## low-density non-crystalline InGaZnO4 (mass density 5.24 g/cm³), In atom (bonded to 5 O; 3.43 Å from the defect) at an O vacancy (charge +2; the missing O was bonded to 2 In and 1 Ga; nearest metals In at 2.4 Å, Ga at 2.5 Å, In at 2.6 Å, Ga at 3.2 Å and In at 3.4 Å)
DFT (r2SCAN) results
remark: such values missed their lab check, which had only other elements; a learned potential made the glass
nuclear quadrupole interaction constant C_Q(¹¹⁵In): 187 MHz
electric field gradient asymmetry parameter: 0.86

## individual C atom on the (110) surface of Ta
transition-state theory on PBEsol with r²SCAN+rVV10's prefactor results
remark: the same calculation in r2SCAN+rVV10 missed its lab check on barriers; the saddle lies beneath the surface
rate constant k_hop(25 °C) per path, easiest direction: 1.2e-15 s⁻¹
rate constant k_hop(100 °C) per path, easiest direction: 5e-10 s⁻¹
rate constant k_hop(250 °C) per path, easiest direction: 0.0013 s⁻¹
rate constant k_hop(400 °C) per path, easiest direction: 4.7 s⁻¹

## OH/m-HfO2(-111) adsorption system, fluorinated surface with 18.3 fluorine atoms/nm², coverage 0.76 per nm², intact
rev-vdW-DF2//r²SCAN+rVV10 results
remark: not checked against measurements; the surface is metastable, as it has a lower form; a bond of the surface opens
adsorbate binding energy Eb (more negative = stronger binding): -1.20 eV

## CoSi2 in Fm-3m, Ar substituting for Co (Ar(Co))
RPBE + defect scattering theory results
remark: not checked against measurements
specific residual resistivity (dilute limit): 20.4 μΩ cm per at.%

## bare silver (111) facet, etch step SF6(g) → 3 F (each on 2 Ag) + SF3 (near the surface, with no covalent bond to it), where the SF3 is held as a cation (SF6 breaking its S-F bond), 1.15 nm² cell
r²SCAN+rVV10 results
ΔZPE of adsorption before reaction: 0 eV
zero-point energy correction to the reaction energy, from separated reactants to product: -0.19 eV

## Si dangling bond (backed by one Ge, one O and one Si) near the interface of HfO2/SiO2 on Si0.75Ge0.25(001) strained to Si, 0.6 Å into the Si0.75Ge0.25 from interface 1, the upper (001) face of Si0.75Ge0.25 against SiO2, total charge 0, reaction: among the atoms of Si-Cl + H2O, a step that breaks Si-Cl and O-H and forms Si-O, Hf-Cl and O-H
hybrid DFT (HSE06) results
remark: one path at one site in one model; not checked against measurements
energy of the initial state with respect to a lone neutral passivated site and a free H2O molecule: 0.35 eV
final-state energy minus the summed energies of the separate neutral passivated site and gas-phase H2O molecule: -1.74 eV

## reaction MoCp2* → Mo(Cp)* + (Cp)* on Si-terminated Mo3Si(110)
r²SCAN+rVV10//rev-vdW-DF2 results
remark: the same calculation in rev-vdW-DF2 missed its lab check
ETS − EIS, with the adsorbed reactant as initial state: 0.24 eV

## amorphous multicomponent oxide with In, Ga and Zn cations in a mole ratio of 2:1:1, Ga atom (with a share of the trapped electrons; neighbours O at 1.82, 1.85 and 1.89 Å; nearest metal In at 2.89 Å; 1.63 Å from the defect) at an O vacancy (charge 0; the missing O was bonded to 2 In and 1 Ga; nearest metals Ga at 1.6 Å, In at 1.7 Å, In at 2.2 Å, Zn at 3.8 Å and In at 3.9 Å)
r²SCAN ΔSCF results
remark: not checked against measurements; a learned potential made the glass
Ga 2p core-level binding energy shift relative to the Ga average in the defect-free film: -0.02 eV

## WOCl2(ads) → WOCl(ads) + Cl(ads) on the W(110) surface
rev-vdW-DF2 results
remark: this method puts whole depositions too far uphill
ΔE of reaction with adsorbates at infinite separation: -0.90 eV

## N–Re pair (neutral atoms, isolated), lowest electronic state found, head-on collision, by centre-of-mass energy
scalar-relativistic PBE0 results
remark: not checked against measurements
r_min(E = 300 eV): 0.661 Å
r_min(E = 1000 eV): 0.4612 Å
r_min(E = 3000 eV): 0.3111 Å

## alpha-quartz SiO2 in P3221, vacancy of Si next to interstitial H, charge +1, C1 symmetry, local vibrational mode: the highest of 3 found about its light atoms, mainly a stretch of O-H
PBEsol at r²SCAN's lattice results
remark: further local modes may be missing; may depend on the cell's size and k-points
harmonic vibrational wavenumber: 3615 1/cm

## Si dangling bond with two Si and one O back bonds near the Si(001)/Al2O3 interface, 0.6 Å into the Si from interface 1, the upper (001) face of Si against Al2O3, total charge 0, reaction: Si-H + HF → Si-F + H2
r²SCAN + harmonic transition-state theory results
remark: one path at one site in one model; only H's modes are counted; no tunnelling; not checked against measurements
H/D KIE for the forward step at 125 °C: 2.3
H/D KIE for the forward step at 400 °C: 1.8
kinetic isotope effect on the reverse rate constant, kH/kD, at 125 °C: 1.8
kinetic isotope effect on the reverse rate constant, kH/kD, at 400 °C: 1.8

## rutile SnO2 in P42/mnm, Ge on Sn's site, neutral, 1e20 defects/cm³, averaged over directions
PBEsol (partly with r²SCAN force constants) + T-matrix and Boltzmann transport results
remark: the same calculation in r2SCAN missed its lab check
κL reduction at 300 K: 9.2 %
increase in inverse thermal conductivity at 300 K: 2.6 m K/kW

## CHC(a) → CH(a) + C(a), Al3Ta(110), Al termination
harmonic transition-state theory on RPBE//rev-vdW-DF2 results
remark: the saddle has no imaginary mode on a rigid slab
log10 of the rate constant of the forward reaction in s⁻¹ at 200 °C: -0.3
log10 of the rate constant of the forward reaction in s⁻¹ at 300 °C: 2.0
log10 of the rate constant of the forward reaction in s⁻¹ at 400 °C: 3.7
log10(k_rev/s⁻¹) at 300 °C, per site at unit coverages: 9.8

## [TiCl3(OH)(H2O)2] = [TiOCl3(H2O)2]⁻ + H⁺ in aqueous solution
r²SCAN-D4/SMD//B3LYP-D4 with no outer waters and a literature proton hydration energy results
remark: the same calculation in ωB97M-V/SMD missed its lab check; the method's mean absolute error on like measurements is 4.0 log units
negative base-10 logarithm of the acid dissociation constant at 25 °C: -0.5

## dissociation step *(CH3)2NNH2 → *N(CH3)2 + *NH2 on the (111) facet of Ir
r²SCAN+rVV10//rev-vdW-DF2 results
remark: the same calculation in rev-vdW-DF2 missed its lab check
ETS − EIS, with the adsorbed reactant as initial state: 0.29 eV
ETS relative to the gas-phase reactant: -1.91 eV